Calculated properties

Crystal  Case  Method  Remark  ¹⁷O quadrupolar coupling constant C_Q [MHz]
InGaZnO4 with an amorphous structure  O atom (bonded to 1 Ga and 2 Zn; 3.00 Å from the defect) at interstitial H (charge -1; as H on metal; nearest metals Ga at 1.6 Å, Zn at 2.0 Å, Ga at 2.8 Å, In at 3.0 Å and Ga at 3.3 Å)  HSE06 on r²SCAN geometries  such values missed their lab check; a learned potential made the glass; usually not the lowest form at this charge; includes a lasting rearrangement of the glass  4.76